Calculated properties

low-density non-crystalline InGaZnO4 (mass density 4.75 g/cm³), O atom (neighbours Ga at 1.82 Å (which has 4 O), In at 2.14 Å (4 O), In at 2.15 Å (5 O); 2.72 Å from the defect) at an O vacancy (charge +1; the missing O was bonded to 1 In, 1 Ga and 1 Zn; nearest metals In at 1.7 Å, Zn at 1.9 Å, Ga at 2.7 Å, Zn at 2.9 Å and Zn at 3.6 Å); LAK on r2SCAN geometries (remark: not checked against measurements; a learned potential made the glass; this form is never the stable one in HSE06); A_iso(¹⁷O) -95.0 MHz; ¹⁷O hyperfine principal value (smallest in magnitude) -85.0 MHz; intermediate-magnitude principal value of the ¹⁷O hyperfine tensor -86.0 MHz; largest-magnitude ¹⁷O A-tensor principal component -115 MHz